Simulation summary

r2SCAN predicts that the Nb_Si defect in alpha-Si3N4 (P31c) (on the 6c site with 4 N neighbours at a mean 1.74 Å) has a d_min(Nb–N), q = -3 of 2.02 Å and a Nb displacement from the ideal lattice site, charge state -3 of 0.37 Å.